Simulation summary

Task: estimate the DFT (LDA) result for Ti3Ba4O10 (space group #42) (remark: the same calculation in r2SCAN+rVV10 missed its lab check; functionals disagree over twofold along one direction; the cell is polar, so this may be a frozen ferroelectric's response).
Answer: static k value (at 0 K) 97.5